Computed values

When orthorhombic KAlICl3 (Pna2_1, no. 33) is calculated with DD-r2SCANH with spin-orbit coupling, the excess of the least direct gap over the band gap by DD-r2SCANH is 0.02 eV.
We ran r2SCAN+D4 on orthorhombic BiSb (Cmc2_1, no. 36) and found that its density is 8.16 g/cm³, its energy above competing phases is 35 meV/atom and its states at Fermi level is 0.09 per eV per atom. In the lab, BiSb (R-3m) shows a density of 8.392 g/cm³ (284.15 K, specific gravity of Bi-Sb alloy).
We ran r2SCAN+rVV10 on tetragonal NbOCl3 (P-42_1m, no. 113) and found that its formation energy is -1.98 eV/atom. In experiments on NbOCl3 (P42/mnm), the formation enthalpy is -887 kJ/mol (298 K).
We ran r2SCAN+rVV10 on cubic Cs3La3Sb4 (I-43d, no. 220) and found that its magnetic moment is 0.00 μB/atom.
When orthorhombic NaBC2O6 (C222_1, no. 20) is calculated with r²SCAN, the density is 2.20 g/cm³, the energy above competing phases is 5 meV/atom and the cohesive energy is 5.77 eV/atom.
We ran r²SCAN on orthorhombic Gd2NiSi2 (Amm2, no. 38) and found that its volume is 20.1 Å³/atom.
We ran r²SCAN on orthorhombic Ba2AuTl (Cmcm, no. 63) and found that its formation energy is -0.48 eV/atom.
We ran r2SCAN+U on orthorhombic VSbO4 (Cmmm, no. 65) and found that its formation energy is -2.07 eV/atom.
When AgMo6S8 (R-3) is calculated with r²SCAN, the density is 5.69 g/cm³, the energy above competing phases is 31 meV/atom, the cohesive energy is 4.77 eV/atom and the states at Fermi level is 0.53 per eV per atom.
When monoclinic Zn2GaSbN4 (Pc, no. 7) is calculated with r2SCAN+D4, the volume is 12.3 Å³/atom.
We ran r2SCAN+rVV10 on Bi2Sn3I6 (R-3m) and found that its density is 5.80 g/cm³, its energy above competing phases is 20 meV/atom and its cohesive energy is 2.61 eV/atom.
When tetragonal RbScO2 (I-42d, no. 122) is calculated with HSE06, the theoretical least direct gap is 4.99 eV and the density is 3.51 g/cm³.
When MnZr6I12 (R-3) is calculated with r2SCAN+U+rVV10, the formation energy is -0.93 eV/atom.
We ran r²SCAN on Li2TiN2 (Pmma) and found that its magnetic moment is 0.00 μB/atom.
When MgHg (Pm-3m) is calculated with PET-MAD corrected by r2SCAN, the heat of fusion per volume of the cold crystal is 0.76 kJ/cm³.
When cubic Rh2CuIn (Fm-3m, no. 225) is calculated with r²SCAN, the volume is 14.7 Å³/atom.
When andradite (Ca3Fe2Si3O12) is calculated with r²SCAN, the theoretical band gap is 2.02 eV.
We ran r²SCAN on cubic MnIr2S4 (Fd-3m, no. 227) and found that its density is 7.40 g/cm³, its energy above competing phases is 2 meV/atom and its cohesive energy is 4.86 eV/atom.
When Gd2OsO7 (Cmcm) (transition: Néel) is calculated with r2SCAN fit to orders, the mean-field Néel temperature by the fit to orders is 12 K, the Curie-Weiss temperature by the fit to orders is -16 K, the magnon bandwidth by the fit to orders is 1 meV and the magnon speed by the fit to orders is 0.2 km/s.
We ran r2SCAN+U on orthorhombic Ba2La2Co4O11 (Cmmm, no. 65) and found that its volume is 12.8 Å³/atom.
We ran a study of an altermagnet's splitting in HSE06 (with r2SCAN's k-mesh correction) on CrVO(PO4) (C2/c) (remark: from a coarse k-mesh) and found that its mean altermagnetic splitting in HSE06 is 0.072 eV.
We ran HSE06 on tetragonal InAlBr4 (I4_1/a, no. 88) and found that its theoretical band gap is 4.02 eV.
When monoclinic Cs3Co2O5 (Pm, no. 6) is calculated with r2SCAN+U, the volume is 20.6 Å³/atom.
We ran evGW0 from r2SCAN on wurtzite CdSe (P6_3mc, no. 186) and found that its least direct gap by evGW0 is 1.93 eV. In the lab, CdSe (P63mc) shows a band gap of 1.73 eV (wurtzite).
We ran r2SCAN+rVV10 on CsCrAs (P4/nmm) and found that its volume is 28.2 Å³/atom.
When orthorhombic RbAuCO3 (Fmmm, no. 69) is calculated with HSE06+D3, the theoretical band gap is 2.26 eV.
We ran HSE06 on K2NiF4-type Ba2ZrO4 and found that its formation energy is -3.20 eV/atom.
When tetragonal Ra2AcNbO6 (I4/m, no. 87) is calculated with r2SCANh, the formation energy is -3.20 eV/atom.
When orthorhombic CaMgTe2 (Pna2_1, no. 33) is calculated with r²SCAN, the formation energy is -1.36 eV/atom.
When monoclinic Ca3C3Cl2 (C2/m, no. 12) is calculated with r2SCAN+rVV10, the formation energy is -1.21 eV/atom.
We ran r²SCAN on cubic ThPd2Sn (Fm-3m, no. 225) (no spin) and found that its density is 11.09 g/cm³, its cohesive energy is 5.14 eV/atom and its states at Fermi level is 0.43 per eV per atom.
We ran r2SCAN+rVV10 on tetragonal Hg2GeTe4 (I-42m, no. 121) and found that its density is 6.87 g/cm³, its energy above competing phases is 23 meV/atom and its cohesive energy is 2.33 eV/atom.